Calculated properties

transition-state theory on rev-vdW-DF2//r2SCAN+rVV10 gives the reaction Hf(OtBu)4 → Hf(OtBu)3* + OtBu* (Hf(OtBu)4 = tetrakis(tert-butoxo)hafnium) on bare TiN(100) (1.78 nm² cell, gas at 10 Pa) (remark: this method missed its lab check on sticking probabilities; crowded by its periodic images) an Arrhenius activation energy for reaction from the adsorbed state (250 °C) of 1.72 eV, a log10 of the rate constant from the adsorbed state in s⁻¹ at 250 °C of -2.1, a log10 of the rate constant of the reverse reaction in s⁻¹ at 250 °C of 4.5 and a log10 of the forward turnover frequency in s⁻¹ at 250 °C, neglecting the reverse reaction of -2.1.

optB88-vdW//r2SCAN+rVV10 gives the reaction N-H* + Ru(tmm)(CO)3 → N-Ru(CO)3(tmm·H)* (Ru(tmm)(CO)3 = tricarbonyl(trimethylenemethane)ruthenium) on aminated monoclinic HfO2(001), with 3.8 bridging NH2 and 3.8 bridging OH per nm² (1.06 nm² cell) (remark: r2SCAN+rVV10 missed its lab check on barriers; a lower, reacted state exists; the slab has a lower form) a transition-state energy relative to the adsorbed state of 1.59 eV.

r2SCAN+rVV10 predicts that the reaction Ru(dmpd)2 → C14H21Ru* + H* (by C-H scission; Ru(dmpd)2 = bis(2,4-dimethylpentadienyl)ruthenium) at a full inhibitor layer of (dimethylamino)trimethylsilane (bound by SiMe3(NMe2) → SiC5H14N* + ½ H2; 1.9 per nm²) on bare Ru(0001) (1.57 nm² cell) (remark: not checked against measurements; an unconfirmed saddle; the inhibitors move aside, over an unknown barrier) has a transition-state energy relative to the adsorbed state of 1.27 eV.

transition-state theory on optB88-vdW//r2SCAN+rVV10 predicts that MoO2Cl2 adsorbed on a full inhibitor layer of (dimethylamino)dimethyl(3,3,3-trifluoropropyl)silane (bound by SiMe2(C2H4CF3)(NMe2) + H* → SiC5H10F3* + C2H7N; 2.1 per nm²) on non-crystalline SiO<sub>2</sub> with 4.1 surface OH groups per square nanometer (1.45 nm² supercell) (remark: not checked against measurements; one patch of a glass that a learned potential made; the slab has a lower form; with estimated vibrations) has a common logarithm of k<sub>des</sub> in s⁻¹ for the molecularly adsorbed species leaving intact at 250 °C of 11.4, a common logarithm of k<sub>des</sub> in s⁻¹ for the molecularly adsorbed species leaving intact at 400 °C of 12.5 and a common logarithm of k<sub>des</sub> in s⁻¹ for the molecularly adsorbed species leaving intact at 550 °C of 13.2.

rev-vdW-DF2//r2SCAN+rVV10 gives the reaction HfCl4 → HfCl3* + Cl* at a full inhibitor layer of 1,2-ethanedithiol (bound by ethanedithiol → C2H5S2* + ½ H2; 3.4 per nm²), less one molecule per cell, on bare W(110) (1.48 nm² cell) (remark: not checked against measurements; an unconfirmed saddle) an energy of the transition state with respect to the separated reactants of -1.98 eV, a transition-state energy relative to the adsorbed state of 0.35 eV and an inhibitor-induced shift in transition-state energy (inhibited minus uninhibited surface, each at its best site) of 0.64 eV.

optB88-vdW//r2SCAN+rVV10 gives the reaction [C3H4F3S]* + HfCl4 → Cl* + [C3H4F3S]HfCl3 at a full inhibitor layer of CF3C2H4SH (bound by CF3C2H4SH → C3H4SF3* + ½ H2; 6.1 per nm²) on bare (111) face of copper (1.48 nm² supercell) (remark: not checked against measurements; a higher saddle may lie on the way; a surface atom is drawn up, over an unknown barrier; an inhibitor lifts off the surface, over an unknown barrier; from a constrained structure, not a true saddle; the products lie above the transition state) an energy of the transition state with respect to the separated reactants of 1.60 eV.